Co3Mn5O12 (R3) | r2SCAN+U | density ρ: 5.41 g/cc | formation energy ΔEcp relative to the most competing phases: 9 meV/atom
MnPdF4 (Cmmm, orthorhombic), transition: Curie | r2SCAN linear response | θCW (linear response): -242 K | magnon bandwidth from linear-response theory: 132 meV